Computed values

r²SCAN predicts that Ca₂Mn₂Rh₂AsP₃ (No. 5) has a volume of 16.0 Å³/atom.